{"compound": "platinum silver boride Pt₉Ag₃B₅", "space_group": "P-62m, no. 189", "method": "r²SCAN", "Im ε_inter at ħω = 3 eV": 13, "Im ε_inter at ħω = 5 eV": 8.0}